Computed values

| compound | method | remark | result |
|---|---|---|---|
| fcc Au(111)/scheelite CaWO4(112) contact | r2SCAN+rVV10 with HSE06 band edges | this method failed a lab check: a barrier's change between two metals on one substrate | n-type SBH 2.05 eV; p-type SBH 3.53 eV |
| β-TeO3(0001)/rhombohedral Ga2O3(0001) interface | r2SCAN+rVV10 with HSE06 band edges | - | VBO (TeO3 − Ga2O3) -0.570 eV; CBO (TeO3 − Ga2O3) -2.06 eV |